Simulation summary

Compound & Case & Method & Remark & Anion vertical detachment energy [eV] \\
\hline
gaseous TiCl(NH3) & name: amminechlorotitanium & PBE0-D3(BJ)//ωB97X-D3(BJ) & not checked against measurements & 0.63 \\
gaseous Ru(C2H4)(CO) & name: carbonyl(ethylene)ruthenium & B2GP-PLYP-D3(BJ)//ωB97X-D3(BJ) & not checked against measurements; spin-contaminated & 1.71 \\
gaseous IrCp(CNMe) & name: (cyclopentadienyl)(methyl isocyanide)iridium & r2SCAN-D4//ωB97X-D3(BJ) & not checked against measurements & 1.67 \\
gaseous CoOBr2 & name: dibromooxocobalt & ωB97M-V//ωB97X-D3(BJ) & not checked against measurements; the double hybrid and the other functionals disagree; spin-contaminated; not a one-electron transition, so may not be a spectrum's first strong band & 5.25 \\